| crystal | symmetry | system | functional | remark | result |
|---|---|---|---|---|---|
| wurtzite-kesterite Ag2ZnSiS4 | - | missing Si atom | r2SCAN with HSE06 band edges | further charges may be stable | (−/2−) defect level above the top of the valence band 1.81 eV; (−/2−) defect level below the bottom of the conduction band 1.14 eV; (2−/4−) defect level above the top of the valence band 2.95 eV; (2−/4−) defect level below the bottom of the conduction band 0.01 eV |
| tetragonal Cu2GaBS4 | I-4, no. 82 | S on the B site | HSE06 hybrid DFT | - | (2−/3−) defect level above the top of the valence band 1.99 eV; (2−/3−) defect level below the bottom of the conduction band 1.09 eV |
| orthorhombic RbLiHfS3 | Cmcm, no. 63 | S-site N, 8f (0, 0.38, 0.54) | HSE06 hybrid DFT | - | (2+/+) defect level above the top of the valence band 0.42 eV; (2+/+) defect level below the bottom of the conduction band 2.09 eV; (+/−) defect level above the top of the valence band 0.92 eV; (+/−) defect level below the bottom of the conduction band 1.59 eV |
| triclinic SrZr(PO4)2 | P-1, no. 2 | Zr-site Nb | r2SCAN with HSE06 band edges | - | (+/0) defect level above the top of the valence band 3.40 eV; (+/0) defect level below the bottom of the conduction band 2.70 eV; (0/−) defect level above the top of the valence band 4.69 eV; (0/−) defect level below the bottom of the conduction band 1.41 eV |
| tetragonal zinc antimonite | P42/mbc, no. 135 | missing O atom, site multiplicity 8, Wyckoff letter h, frac. coords 0.14 0.4 0 | r2SCAN with HSE06 band edges | further charges may be stable | (2+/0) defect level above the top of the valence band 2.15 eV; (2+/0) defect level below the bottom of the conduction band 1.48 eV |
| tetragonal zinc tetraphosphide | P41212, no. 92 | P-site C, 8b site (0.07, 0.68, 0.8) | HSE06 hybrid DFT | - | (+/0) defect level above the top of the valence band 0.36 eV; (+/0) defect level below the bottom of the conduction band 1.19 eV; (0/−) defect level above the top of the valence band 0.45 eV; (0/−) defect level below the bottom of the conduction band 1.10 eV |
| stibnite-type BiSbSe3 | - | Bi-site Tb | r2SCAN+rVV10 with HSE06 band edges | 4f levels left out | (2+/0) defect level above the top of the valence band 0.39 eV; (2+/0) defect level below the bottom of the conduction band 0.94 eV |
| monoclinic hafnium oxide | P21/c, no. 14 | complex of Hf-site Mg and Hf-site Lu | PBE0 | the host may rearrange around Lu_Hf–Mg_Hf(0); the host may rearrange around Lu_Hf–Mg_Hf(-1) | (0/−) defect level above the top of the valence band 1.40 eV |
| tetragonal hafnium silicate | I41/amd, no. 141 | complex of a missing O atom and O-site N | PBE0 | the host may rearrange around N_O–v_O(+7); N_O–v_O(+7) may not be converged; the host may rearrange around N_O–v_O(+6); N_O–v_O(+6) may not be converged | (7+/6+) defect level above the top of the valence band 0.61 eV |
| orthorhombic zirconium tungsten phosphate | - | missing O atom, 8d site (0.03, 0.17, 0.42) | HSE06 hybrid DFT | further charges may be stable | (2+/0) defect level above the top of the valence band 3.21 eV; (2+/0) defect level below the bottom of the conduction band 2.07 eV |
| tetragonal CaZrV2O8 | I-4m2, no. 119 | O-site F, 8i Wyckoff site with reduced coordinates (0.32, 0, 0.06) | HSE06 hybrid DFT | further charges may be stable | (+/0) defect level above the top of the valence band 3.11 eV; (+/0) defect level below the bottom of the conduction band 0.87 eV |
| Ru3Al2Si3 | P-1 | Al on Si's site, site 2i at 0.46 0.58 0.65 | r2SCAN with HSE06 band edges | - | (0/−) defect level above the top of the valence band 0.00 eV; (0/−) defect level below the bottom of the conduction band 0.60 eV |
| orthorhombic magnesium selenate | Pnma, no. 62 | O-site F, 8d site (0.12, 0.05, 0.33) | r2SCAN with HSE06 band edges | - | (+/−) defect level above the top of the valence band 2.79 eV; (+/−) defect level below the bottom of the conduction band 2.83 eV |
| monoclinic niobium trisulfide | P21/c, no. 14 | S-site N, at (0.13, 0.07, 0.92) on a 4e lattice site | r2SCAN+rVV10 with HSE06 band edges | - | (+/0) defect level above the top of the valence band 0.47 eV; (+/0) defect level below the bottom of the conduction band 0.63 eV; (0/−) defect level above the top of the valence band 0.93 eV; (0/−) defect level below the bottom of the conduction band 0.17 eV |
| tetragonal GaAlP2 | I-42d, no. 122 | P self-interstitial | r2SCAN with HSE06 band edges | further charges may be stable | (0/−) defect level above the top of the valence band 1.36 eV; (0/−) defect level below the bottom of the conduction band 0.92 eV |
| orthorhombic Rb2MoO2F4 | Ama2, no. 40 | missing Rb atom, 4b site (0.25, 0.05, 0) | r2SCAN with HSE06 band edges | further charges may be stable | (0/−) defect level above the top of the valence band 1.77 eV; (0/−) defect level below the bottom of the conduction band 3.34 eV |